DFT results

At the r2SCAN level, the (010) surface plane of monoclinic LiGaCl4 (lithium tetrachlorogallate) in No. 14 (terminated by 2 Cl (out of GaCl3), with GaCl (out of GaCl3), Cl, Li, Li, Cl, GaCl3, GaCl3 and Cl beneath, from the bulk band edges) shows a valence band maximum below the vacuum level of 8.45 eV.
At the HSE06 level, a trigonal CaSr2O3(10-11) slab in No. 164 (terminated by half a plane of Ca, with O beneath, from the bulk band edges) shows a valence band maximum below the vacuum level of 4.05 eV.